Calculations on K3U2NpO9 (space group P-3m1) with r²SCAN shifted to the HSE06 gap yield a long-wavelength limit of the optical refractive index n_∞ of 1.98, a high-frequency dielectric constant ε_∞ of 3.91, a refractive index n (λ = 589 nm) of 2.02, a double refraction at long wavelengths of 0.013, a double refraction for 589 nm light of 0.014 and a V-number of 31.
With r²SCAN+U shifted to the HSE06 gap, we obtain for CuMn2(PO4)3 (space group P-1, triclinic) a long-wavelength limit of the optical refractive index n_∞ of 1.97, a high-frequency dielectric constant ε_∞ of 3.87, a refractive index n (λ = 589 nm) of 2.09, a double refraction at long wavelengths of 0.102, a double refraction for 589 nm light of 0.122 and a direct absorption onset at α = 1 μm⁻¹ of 2.63 eV.
Calculations on C9H17B10NO (space group P-1, triclinic) with r²SCAN+rVV10 shifted to the HSE06 gap yield a long-wavelength limit of the optical refractive index n_∞ of 1.78, a high-frequency dielectric constant ε_∞ of 3.16, a refractive index n (λ = 589 nm) of 1.82, a double refraction at long wavelengths of 0.208, a double refraction for 589 nm light of 0.242 and a V-number of 28.
With r²SCAN+rVV10 shifted to the HSE06 gap, we obtain for C12H18Cl4N2 (space group P-1) a long-wavelength limit of the optical refractive index n_∞ of 1.68, a high-frequency dielectric constant ε_∞ of 2.82, a refractive index n (λ = 589 nm) of 1.70, a double refraction at long wavelengths of 0.116, a double refraction for 589 nm light of 0.127 and a V-number of 39.